Compound; Symmetry; System; Functional; Result
In3Ga3Al2N8; Cm; -1.5% biaxial strain in the (100) plane; PBE; "maximum distance from N to its first-shell neighbors 2.190 Å; out-of-plane strain ε⊥ for the (100) orientation 0.817 %"
WVN2; Imm2; under uniaxial strain of -3% in the [100] direction; r2SCAN; "maximum distance from N to its first-shell neighbors 2.137 Å; average strain perpendicular to the loading direction 0.608 %"
ZrWMo2N4; P2/m; +1% biaxial strain in the (010) plane; PBEsol; "maximum distance from N to its first-shell neighbors 2.270 Å; out-of-plane strain ε⊥ for the (010) orientation -0.754 %"
Al2In2N3P; Pmm2; +2.25% equibiaxial strain in (001); r2SCAN; "maximum distance from N to its first-shell neighbors 2.201 Å; out-of-plane strain ε⊥ for the (001) orientation -3.129 %"
Hf3Zr3C2N2; Pm; +0.8% biaxial strain in the (010) plane; LDA; "maximum distance from N to its first-shell neighbors 2.323 Å; out-of-plane strain ε⊥ for the (010) orientation -0.370 %"
ordered Ga0.5Al0.5N; Pmn21; external pressure of 4 GPa; PBEsol; "maximum distance from N to its first-shell neighbors 1.942 Å; volumetric strain -1.942 %"
ordered Sc0.5Al0.5N; C2/m; +0.8% equibiaxial strain in (010); PBE; "maximum distance from N to its first-shell neighbors 2.300 Å; out-of-plane strain ε⊥ for the (010) orientation -0.304 %"
HfTi4N5; Immm; at 8 GPa; PBE; "maximum distance from N to its first-shell neighbors 2.185 Å; volumetric strain -2.773 %"